DFT results

T-phase (P4mm) BaTiO3 (001) layer between two grounded Pt (001) contacts, 17 cation planes thick, ending in TiO2, fcc Pt strained to fit the film, abrupt single-domain model, with Sn in place of all the outermost cations at its top interface, polarized toward the top interface, at the interface that the polarization points toward; r2SCAN+rVV10 (remark: not checked against measurements); interfacial Sn–Pt contact density (Sn in the film, Pt in the electrode) 25.4 per nm²; shortest contact distance between film Sn and electrode Pt atoms 2.94 Å; average contact length d_avg from tin in the film to platinum in the electrode 2.94 Å